Calculated properties

Within r²SCAN+rVV10, AcTl2LiCl6 (P21/c, monoclinic) is found to have a Vzz at the Ac nucleus of -2.37 ×10²¹ V/m² and an EFG asymmetry (Ac) of 0.55.
ZrCuTlTe2S (Cmcm, orthorhombic) was studied in r²SCAN+rVV10, where its shortest Cu–S distance equals 2.32 angstrom, its shortest Cu–Te distance equals 2.59 angstrom, its shortest Zr–S distance equals 2.65 angstrom and its shortest Tl–S distance equals 3.28 angstrom.